Calculated properties

1. AlCl₂ + GeH₃Cl abstraction channel of the gas-phase AlCl₃ + GeH₃ reaction: transition-state theory with Eckart tunneling on r²SCAN-D4//ωB97X-D3(BJ) log10 of the rate constant in cm³ molecule⁻¹ s⁻¹ (100 °C, high-pressure limit) -19.8, log10 of the rate constant in cm³ molecule⁻¹ s⁻¹ (200 °C, high-pressure limit) -18.1, log10 of the rate constant in cm³ molecule⁻¹ s⁻¹ (300 °C, high-pressure limit) -17.1, log10 of the rate constant in cm³ molecule⁻¹ s⁻¹ (400 °C, high-pressure limit) -16.4
2. gas-phase insertion Pt(MeCp)(CH3)3 + SiHCl → Pt(SiHClCH3)(MeCp)(CH3)2: transition-state theory with Eckart tunneling on r²SCAN-D4//ωB97X-D3(BJ) (remark: the same calculation in ωB97M-V missed its lab check on rates; may be far slower at low pressure) log10 of the rate constant in cm³ molecule⁻¹ s⁻¹ (100 °C, high-pressure limit) -13.5, log10 of the rate constant in cm³ molecule⁻¹ s⁻¹ (200 °C, high-pressure limit) -13.9, log10 of the rate constant in cm³ molecule⁻¹ s⁻¹ (300 °C, high-pressure limit) -14.2, log10 of the rate constant in cm³ molecule⁻¹ s⁻¹ (400 °C, high-pressure limit) -14.3
3. vapor-phase conversion of MoH(O)₂I and SiH₄ into MoH₂(O)₂ and SiH₃I by exchange of ligands: transition-state theory with Eckart tunneling on PBE0-D3(BJ)//ωB97X-D3(BJ) (remark: not checked against measurements) log10 of the rate constant in cm³ molecule⁻¹ s⁻¹ (100 °C, high-pressure limit) -23.4, log10 of the rate constant in cm³ molecule⁻¹ s⁻¹ (200 °C, high-pressure limit) -21.3, log10 of the rate constant in cm³ molecule⁻¹ s⁻¹ (300 °C, high-pressure limit) -19.8, log10 of the rate constant in cm³ molecule⁻¹ s⁻¹ (400 °C, high-pressure limit) -18.8
4. the gas-phase protolysis MoO2Cl2 + PH3 → MoO2(PH2)Cl + HCl: transition-state theory with Eckart tunneling on PW6B95-D3(BJ)//ωB97X-D3(BJ) (remark: the same calculation in ωB97M-V missed its lab check on rates) log10 of the rate constant in cm³ molecule⁻¹ s⁻¹ (100 °C, high-pressure limit) -29.9, log10 of the rate constant in cm³ molecule⁻¹ s⁻¹ (200 °C, high-pressure limit) -26.4, log10 of the rate constant in cm³ molecule⁻¹ s⁻¹ (300 °C, high-pressure limit) -24.0, log10 of the rate constant in cm³ molecule⁻¹ s⁻¹ (400 °C, high-pressure limit) -22.3
5. the gas-phase oxidative addition CuI + CH4 → CuH(CH3)I: transition-state theory with Eckart tunneling on PW6B95-D3(BJ)//ωB97X-D3(BJ) (remark: the same calculation in ωB97M-V missed its lab check on rates; needs a change of spin, so may be far slower; may be far slower at low pressure; a path in another spin may be far faster) log10 of the rate constant in cm³ molecule⁻¹ s⁻¹ (100 °C, triplet path, high-pressure limit) -58.7, log10 of the rate constant in cm³ molecule⁻¹ s⁻¹ (200 °C, triplet path, high-pressure limit) -48.5, log10 of the rate constant in cm³ molecule⁻¹ s⁻¹ (300 °C, triplet path, high-pressure limit) -41.8, log10 of the rate constant in cm³ molecule⁻¹ s⁻¹ (400 °C, triplet path, high-pressure limit) -37.0
6. gas-phase abstraction Pt(acac)2 + CH₃ → Pt(CH₃C(O)CHC(CH₂)O)(acac) + CH₄, acac: acetylacetonate: transition-state theory with Eckart tunneling on PBE0-D3(BJ)//ωB97X-D3(BJ) (remark: not checked against measurements) log10 of the rate constant in cm³ molecule⁻¹ s⁻¹ (100 °C, high-pressure limit) -15.3, log10 of the rate constant in cm³ molecule⁻¹ s⁻¹ (200 °C, high-pressure limit) -14.8, log10 of the rate constant in cm³ molecule⁻¹ s⁻¹ (300 °C, high-pressure limit) -14.4, log10 of the rate constant in cm³ molecule⁻¹ s⁻¹ (400 °C, high-pressure limit) -14.1
7. gas-phase conversion of Sn(CH₃)₄ to Sn(CH₃)₃(PH₂) via protonolysis by PH₃ with release of CH₄: transition-state theory with Eckart tunneling on PW6B95-D3(BJ)//ωB97X-D3(BJ) (remark: the same calculation in ωB97M-V missed its lab check on rates) log10 of the rate constant in cm³ molecule⁻¹ s⁻¹ (100 °C, high-pressure limit) -43.7, log10 of the rate constant in cm³ molecule⁻¹ s⁻¹ (200 °C, high-pressure limit) -37.3, log10 of the rate constant in cm³ molecule⁻¹ s⁻¹ (300 °C, high-pressure limit) -33.0, log10 of the rate constant in cm³ molecule⁻¹ s⁻¹ (400 °C, high-pressure limit) -29.9
8. the gas-phase protolysis W(OH)2Cl4 + H2O → W(OH)3Cl3 + HCl: transition-state theory with Eckart tunneling on CCSD(T)//ωB97X-D3(BJ) (remark: the same calculation in ωB97M-V missed its lab check on rates; its basis overbinds saddles with such heavy atoms, so the barrier is probably too low) log10 of the rate constant in cm³ molecule⁻¹ s⁻¹ (100 °C, high-pressure limit) -23.4, log10 of the rate constant in cm³ molecule⁻¹ s⁻¹ (200 °C, high-pressure limit) -21.4, log10 of the rate constant in cm³ molecule⁻¹ s⁻¹ (300 °C, high-pressure limit) -20.0, log10 of the rate constant in cm³ molecule⁻¹ s⁻¹ (400 °C, high-pressure limit) -19.1
9. vapour-phase ligand metathesis PtH(CH₃)(1,5-C8H12) + AlH₃ → PtH₂(1,5-C8H12) + AlH₂(CH₃), cod: 1,5-cyclooctadiene: transition-state theory with Eckart tunneling on ωB97M-V//ωB97X-D3(BJ) (remark: not checked against measurements; in ωB97M-V at 300 °C it's limited by collisions, so only an upper bound; one step's saddle wasn't found in DFT; overstated, as the saddle lies below the reactants) log10 of the rate constant in cm³ molecule⁻¹ s⁻¹ (100 °C, high-pressure limit) -9.4, log10 of the rate constant in cm³ molecule⁻¹ s⁻¹ (200 °C, high-pressure limit) -9.3, log10 of the rate constant in cm³ molecule⁻¹ s⁻¹ (300 °C, high-pressure limit) -9.4, log10 of the rate constant in cm³ molecule⁻¹ s⁻¹ (400 °C, high-pressure limit) -9.8
10. the gas-phase oxidative addition RhCl3 + Si2H6 → Rh(SiH3)2Cl3: transition-state theory with Eckart tunneling on r²SCAN-D4//ωB97X-D3(BJ) (remark: the same calculation in ωB97M-V missed its lab check on rates; in ωB97M-V at 300 °C it's limited by collisions, so only an upper bound; a ground state's spin is unsure; one step's saddle wasn't found in DFT; needs a change of spin, so may be far slower; overstated, as the saddle lies below the reactants; may be far slower at low pressure; a path in another spin may be far faster) log10 of the rate constant in cm³ molecule⁻¹ s⁻¹ (100 °C, triplet path, high-pressure limit) -9.5, log10 of the rate constant in cm³ molecule⁻¹ s⁻¹ (200 °C, triplet path, high-pressure limit) -9.4, log10 of the rate constant in cm³ molecule⁻¹ s⁻¹ (300 °C, triplet path, high-pressure limit) -9.4, log10 of the rate constant in cm³ molecule⁻¹ s⁻¹ (400 °C, triplet path, high-pressure limit) -9.4
11. RhCl₂ + GeH₃Cl abstraction channel of the gas-phase RhCl₃ + GeH₃ reaction: transition-state theory with Eckart tunneling on CCSD(T)//ωB97X-D3(BJ) (remark: not checked against measurements; in ωB97M-V at 300 °C it's limited by collisions, so only an upper bound; a ground state's spin is unsure; needs a change of spin, so may be far slower; overstated, as the saddle lies below the reactants; its basis overbinds saddles with such heavy atoms, so the barrier is probably too low) log10 of the rate constant in cm³ molecule⁻¹ s⁻¹ (100 °C, doublet path, high-pressure limit) -9.5, log10 of the rate constant in cm³ molecule⁻¹ s⁻¹ (200 °C, doublet path, high-pressure limit) -9.5, log10 of the rate constant in cm³ molecule⁻¹ s⁻¹ (300 °C, doublet path, high-pressure limit) -9.4, log10 of the rate constant in cm³ molecule⁻¹ s⁻¹ (400 °C, doublet path, high-pressure limit) -9.4
12. gas-phase conversion of WCl₂F₃ to WClF₄ via protonolysis by HF with release of HCl: transition-state theory with Eckart tunneling on CCSD(T)//ωB97X-D3(BJ) (remark: the same calculation in ωB97M-V missed its lab check on rates; overstated, as the saddle lies below the reactants; strong spin-orbit coupling is left out; its basis overbinds saddles with such heavy atoms, so the barrier is probably too low) log10 of the rate constant in cm³ molecule⁻¹ s⁻¹ (100 °C, high-pressure limit) -12.2, log10 of the rate constant in cm³ molecule⁻¹ s⁻¹ (200 °C, high-pressure limit) -12.5, log10 of the rate constant in cm³ molecule⁻¹ s⁻¹ (300 °C, high-pressure limit) -12.7, log10 of the rate constant in cm³ molecule⁻¹ s⁻¹ (400 °C, high-pressure limit) -12.8
13. the gas-phase ligand exchange Mo(CH2CHCH2)Cp(CO)2 + GeH4 → MoHCp(CO)2 + GeH3CH2CHCH2: transition-state theory with Eckart tunneling on PBE0-D3(BJ)//ωB97X-D3(BJ) (remark: not checked against measurements) log10 of the rate constant in cm³ molecule⁻¹ s⁻¹ (100 °C, high-pressure limit) -36.5, log10 of the rate constant in cm³ molecule⁻¹ s⁻¹ (200 °C, high-pressure limit) -31.6, log10 of the rate constant in cm³ molecule⁻¹ s⁻¹ (300 °C, high-pressure limit) -28.4, log10 of the rate constant in cm³ molecule⁻¹ s⁻¹ (400 °C, high-pressure limit) -26.1
14. reaction ZnCl₂(g) + Si₂Cl₆(g) → Zn(SiCl₃)Cl(g) + SiCl₄(g): transition-state theory with Eckart tunneling on PBE0-D3(BJ)//ωB97X-D3(BJ) (remark: not checked against measurements) log10 of the rate constant in cm³ molecule⁻¹ s⁻¹ (100 °C, high-pressure limit) -34.2, log10 of the rate constant in cm³ molecule⁻¹ s⁻¹ (200 °C, high-pressure limit) -29.9, log10 of the rate constant in cm³ molecule⁻¹ s⁻¹ (300 °C, high-pressure limit) -27.1, log10 of the rate constant in cm³ molecule⁻¹ s⁻¹ (400 °C, high-pressure limit) -25.1
15. vapor-phase conversion of MoO₂Br₂ and GeH₄ into MoH(O)₂Br and GeH₃Br by exchange of ligands: transition-state theory with Eckart tunneling on CCSD(T)//ωB97X-D3(BJ) (remark: not checked against measurements; its basis overbinds saddles with such heavy atoms, so the barrier is probably too low) log10 of the rate constant in cm³ molecule⁻¹ s⁻¹ (100 °C, high-pressure limit) -30.5, log10 of the rate constant in cm³ molecule⁻¹ s⁻¹ (200 °C, high-pressure limit) -26.8, log10 of the rate constant in cm³ molecule⁻¹ s⁻¹ (300 °C, high-pressure limit) -24.4, log10 of the rate constant in cm³ molecule⁻¹ s⁻¹ (400 °C, high-pressure limit) -22.7
16. AlF₂ + GeH₃F abstraction channel of the gas-phase AlF₃ + GeH₃ reaction: transition-state theory with Eckart tunneling on CCSD(T)//ωB97X-D3(BJ) (remark: this method's rates of abstraction were about tenfold off measurements; in ωB97M-V at 300 °C it's limited by the products' separation, so only an upper bound; its basis overbinds saddles with such heavy atoms, so the barrier is probably too low) log10 of the rate constant in cm³ molecule⁻¹ s⁻¹ (100 °C, high-pressure limit) -25.7, log10 of the rate constant in cm³ molecule⁻¹ s⁻¹ (200 °C, high-pressure limit) -22.2, log10 of the rate constant in cm³ molecule⁻¹ s⁻¹ (300 °C, high-pressure limit) -19.9, log10 of the rate constant in cm³ molecule⁻¹ s⁻¹ (400 °C, high-pressure limit) -18.4
17. the gas-phase protolysis Rh(CH2CHCHCH2)Cp + HBr → Rh(CH2CHCHCH2)Br + CpH: transition-state theory with Eckart tunneling on PBE0-D3(BJ)//ωB97X-D3(BJ) (remark: the same calculation in ωB97M-V missed its lab check on rates) log10 of the rate constant in cm³ molecule⁻¹ s⁻¹ (100 °C, high-pressure limit) -23.8, log10 of the rate constant in cm³ molecule⁻¹ s⁻¹ (200 °C, high-pressure limit) -21.7, log10 of the rate constant in cm³ molecule⁻¹ s⁻¹ (300 °C, high-pressure limit) -20.3, log10 of the rate constant in cm³ molecule⁻¹ s⁻¹ (400 °C, high-pressure limit) -19.3
18. insertion Nb(CH₃)₃Cl₂(g) + SiCl₂(g) → Nb(SiCl₂CH₃)(CH₃)₂Cl₂(g): transition-state theory with Eckart tunneling on ωB97M-V//ωB97X-D3(BJ) (remark: this method missed its lab check on rates; a lower saddle may exist; may be far slower at low pressure) log10 of the rate constant in cm³ molecule⁻¹ s⁻¹ (100 °C, high-pressure limit) -16.7, log10 of the rate constant in cm³ molecule⁻¹ s⁻¹ (200 °C, high-pressure limit) -16.3, log10 of the rate constant in cm³ molecule⁻¹ s⁻¹ (300 °C, high-pressure limit) -16.0, log10 of the rate constant in cm³ molecule⁻¹ s⁻¹ (400 °C, high-pressure limit) -15.8
19. gas-phase protolysis MoO2(acac)2 + CH3OH → MoO2(CH3O)(acac) + Hacac, Hacac: acetylacetone (enol), acac: acetylacetonate: transition-state theory with Eckart tunneling on PBE0-D3(BJ)//ωB97X-D3(BJ) (remark: the same calculation in ωB97M-V missed its lab check on rates; overstated, as the saddle lies below the reactants) log10 of the rate constant in cm³ molecule⁻¹ s⁻¹ (100 °C, high-pressure limit) -12.9, log10 of the rate constant in cm³ molecule⁻¹ s⁻¹ (200 °C, high-pressure limit) -13.3, log10 of the rate constant in cm³ molecule⁻¹ s⁻¹ (300 °C, high-pressure limit) -13.6, log10 of the rate constant in cm³ molecule⁻¹ s⁻¹ (400 °C, high-pressure limit) -13.7
20. gas-phase conversion of SiHCl₃ to SiHBrCl₂ via protonolysis by HBr with release of HCl: transition-state theory with Eckart tunneling on PW6B95-D3(BJ)//ωB97X-D3(BJ) (remark: the same calculation in ωB97M-V missed its lab check on rates) log10 of the rate constant in cm³ molecule⁻¹ s⁻¹ (100 °C, high-pressure limit) -34.0, log10 of the rate constant in cm³ molecule⁻¹ s⁻¹ (200 °C, high-pressure limit) -29.5, log10 of the rate constant in cm³ molecule⁻¹ s⁻¹ (300 °C, high-pressure limit) -26.5, log10 of the rate constant in cm³ molecule⁻¹ s⁻¹ (400 °C, high-pressure limit) -24.4
21. gas-phase conversion of WOF₄ to WO(CH₃S)F₃ via protonolysis by CH₃SH with release of HF: transition-state theory with Eckart tunneling on PW6B95-D3(BJ)//ωB97X-D3(BJ) (remark: the same calculation in ωB97M-V missed its lab check on rates) log10 of the rate constant in cm³ molecule⁻¹ s⁻¹ (100 °C, high-pressure limit) -20.2, log10 of the rate constant in cm³ molecule⁻¹ s⁻¹ (200 °C, high-pressure limit) -18.9, log10 of the rate constant in cm³ molecule⁻¹ s⁻¹ (300 °C, high-pressure limit) -18.0, log10 of the rate constant in cm³ molecule⁻¹ s⁻¹ (400 °C, high-pressure limit) -17.4
22. gas-phase protolysis SiH3N(CH3)2 + HN(CH3)2 → SiH2(N(CH3)2)2 + H2: transition-state theory with Eckart tunneling on r²SCAN-D4//ωB97X-D3(BJ) (remark: the same calculation in ωB97M-V missed its lab check on rates) log10 of the rate constant in cm³ molecule⁻¹ s⁻¹ (100 °C, high-pressure limit) -29.5, log10 of the rate constant in cm³ molecule⁻¹ s⁻¹ (200 °C, high-pressure limit) -26.6, log10 of the rate constant in cm³ molecule⁻¹ s⁻¹ (300 °C, high-pressure limit) -24.7, log10 of the rate constant in cm³ molecule⁻¹ s⁻¹ (400 °C, high-pressure limit) -23.2
23. gas-phase protolysis Pt(CH3)CpF2 + HF → PtCpF3 + CH4: transition-state theory with Eckart tunneling on CCSD(T)//ωB97X-D3(BJ) (remark: the same calculation in ωB97M-V missed its lab check on rates; its basis overbinds saddles with such heavy atoms, so the barrier is probably too low) log10 of the rate constant in cm³ molecule⁻¹ s⁻¹ (100 °C, high-pressure limit) -45.3, log10 of the rate constant in cm³ molecule⁻¹ s⁻¹ (200 °C, high-pressure limit) -38.4, log10 of the rate constant in cm³ molecule⁻¹ s⁻¹ (300 °C, high-pressure limit) -33.9, log10 of the rate constant in cm³ molecule⁻¹ s⁻¹ (400 °C, high-pressure limit) -30.7
24. gas-phase reaction Mo(N(CH3)2)4 + cyclo[OSiH2OSiH2] → Mo(OSiH2OSiH2N(CH3)2)(N(CH3)2)3, second reactant: a molecular model of a siloxane ring of two Si; surface modeled: silica: transition-state theory with Eckart tunneling on r²SCAN-D4//ωB97X-D3(BJ) (remark: not checked against measurements; part of the path wasn't followed, so the barrier may be higher; overstated, as the saddle lies below the reactants) log10 of the rate constant in cm³ molecule⁻¹ s⁻¹ (100 °C, high-pressure limit) -9.6, log10 of the rate constant in cm³ molecule⁻¹ s⁻¹ (200 °C, high-pressure limit) -10.1, log10 of the rate constant in cm³ molecule⁻¹ s⁻¹ (300 °C, high-pressure limit) -11.0, log10 of the rate constant in cm³ molecule⁻¹ s⁻¹ (400 °C, high-pressure limit) -11.6
25. bimolecular oxidative-addition reaction between CuI(g) and N₂H₄(g) producing Cu(NH₂)₂I(g): transition-state theory with Eckart tunneling on PW6B95-D3(BJ)//ωB97X-D3(BJ) (remark: the same calculation in ωB97M-V missed its lab check on rates; spin-contaminated; part of the path wasn't followed, so the barrier may be higher; may be far slower at low pressure; the pair may be trapped as a complex) log10 of the rate constant in cm³ molecule⁻¹ s⁻¹ (100 °C, high-pressure limit) -17.0, log10 of the rate constant in cm³ molecule⁻¹ s⁻¹ (200 °C, high-pressure limit) -16.2, log10 of the rate constant in cm³ molecule⁻¹ s⁻¹ (300 °C, high-pressure limit) -15.7, log10 of the rate constant in cm³ molecule⁻¹ s⁻¹ (400 °C, high-pressure limit) -15.3
26. gas-phase ligand exchange TiCpCl3 + SiH3N(CH3)2 → Ti(N(CH3)2)CpCl2 + SiH3Cl: transition-state theory with Eckart tunneling on PW6B95-D3(BJ)//ωB97X-D3(BJ) (remark: not checked against measurements) log10 of the rate constant in cm³ molecule⁻¹ s⁻¹ (100 °C, high-pressure limit) -24.6, log10 of the rate constant in cm³ molecule⁻¹ s⁻¹ (200 °C, high-pressure limit) -23.1, log10 of the rate constant in cm³ molecule⁻¹ s⁻¹ (300 °C, high-pressure limit) -22.0, log10 of the rate constant in cm³ molecule⁻¹ s⁻¹ (400 °C, high-pressure limit) -21.2
27. the gas-phase protolysis GaF2I + HI → GaFI2 + HF: transition-state theory with Eckart tunneling on CCSD(T)//ωB97X-D3(BJ) (remark: the same calculation in ωB97M-V missed its lab check on rates; overstated, as the saddle lies below the reactants; its basis overbinds saddles with such heavy atoms, so the barrier is probably too low) log10 of the rate constant in cm³ molecule⁻¹ s⁻¹ (100 °C, high-pressure limit) -11.5, log10 of the rate constant in cm³ molecule⁻¹ s⁻¹ (200 °C, high-pressure limit) -11.8, log10 of the rate constant in cm³ molecule⁻¹ s⁻¹ (300 °C, high-pressure limit) -12.0, log10 of the rate constant in cm³ molecule⁻¹ s⁻¹ (400 °C, high-pressure limit) -12.1
28. vapor-phase conversion of AlH(CH₃)₂ and SiF₄ into AlH(CH₃)F and SiF₃CH₃ by exchange of ligands: transition-state theory with Eckart tunneling on PW6B95-D3(BJ)//ωB97X-D3(BJ) (remark: not checked against measurements) log10 of the rate constant in cm³ molecule⁻¹ s⁻¹ (100 °C, high-pressure limit) -19.0, log10 of the rate constant in cm³ molecule⁻¹ s⁻¹ (200 °C, high-pressure limit) -18.0, log10 of the rate constant in cm³ molecule⁻¹ s⁻¹ (300 °C, high-pressure limit) -17.4, log10 of the rate constant in cm³ molecule⁻¹ s⁻¹ (400 °C, high-pressure limit) -16.9
29. vapor-phase conversion of VCl₄ and Al(CH₃)₃ into V(CH₃)Cl₃ and Al(CH₃)₂Cl by exchange of ligands: transition-state theory with Eckart tunneling on PBE0-D3(BJ)//ωB97X-D3(BJ) (remark: not checked against measurements; part of the path wasn't followed, so the barrier may be higher; overstated, as the saddle lies below the reactants) log10 of the rate constant in cm³ molecule⁻¹ s⁻¹ (100 °C, high-pressure limit) -12.4, log10 of the rate constant in cm³ molecule⁻¹ s⁻¹ (200 °C, high-pressure limit) -12.8, log10 of the rate constant in cm³ molecule⁻¹ s⁻¹ (300 °C, high-pressure limit) -13.1, log10 of the rate constant in cm³ molecule⁻¹ s⁻¹ (400 °C, high-pressure limit) -13.2
30. the gas-phase protolysis SiCl4 + (CH3)2NNH2 → SiCl3NHN(CH3)2 + HCl: transition-state theory with Eckart tunneling on PW6B95-D3(BJ)//ωB97X-D3(BJ) (remark: the same calculation in ωB97M-V missed its lab check on rates) log10 of the rate constant in cm³ molecule⁻¹ s⁻¹ (100 °C, high-pressure limit) -25.0, log10 of the rate constant in cm³ molecule⁻¹ s⁻¹ (200 °C, high-pressure limit) -22.9, log10 of the rate constant in cm³ molecule⁻¹ s⁻¹ (300 °C, high-pressure limit) -21.5, log10 of the rate constant in cm³ molecule⁻¹ s⁻¹ (400 °C, high-pressure limit) -20.5
31. vapor-phase conversion of WH(O)F₃ and AlH₃ into WH₂(O)F₂ and AlH₂F by exchange of ligands: transition-state theory with Eckart tunneling on r²SCAN-D4//ωB97X-D3(BJ) (ωB97X-V for some structures) (remark: not checked against measurements; in ωB97M-V at 300 °C it's limited by collisions, so only an upper bound; overstated, as the saddle lies below the reactants; the pair may be trapped as a complex) log10 of the rate constant in cm³ molecule⁻¹ s⁻¹ (100 °C, high-pressure limit) -9.4, log10 of the rate constant in cm³ molecule⁻¹ s⁻¹ (200 °C, high-pressure limit) -9.3, log10 of the rate constant in cm³ molecule⁻¹ s⁻¹ (300 °C, high-pressure limit) -9.3, log10 of the rate constant in cm³ molecule⁻¹ s⁻¹ (400 °C, high-pressure limit) -9.2
32. reaction MoO₂I₂(g) + SiH₂Cl₂(g) → MoO₂(SiHCl₂)I(g) + HI(g): transition-state theory with Eckart tunneling on PW6B95-D3(BJ)//ωB97X-D3(BJ) (remark: not checked against measurements) log10 of the rate constant in cm³ molecule⁻¹ s⁻¹ (100 °C, high-pressure limit) -36.2, log10 of the rate constant in cm³ molecule⁻¹ s⁻¹ (200 °C, high-pressure limit) -31.6, log10 of the rate constant in cm³ molecule⁻¹ s⁻¹ (300 °C, high-pressure limit) -28.7, log10 of the rate constant in cm³ molecule⁻¹ s⁻¹ (400 °C, high-pressure limit) -26.6